DFT results

Formula; Space group; System; Theory; Ionization potential [eV]
antifluorite Mg₂Sn; Fm3̄m; (111) surface plane, t_film = 3.9 Å; r2SCAN; 3.80
KBiS2; R-3m; (11-20) surface, 6.2 Å film; r2SCAN; 4.33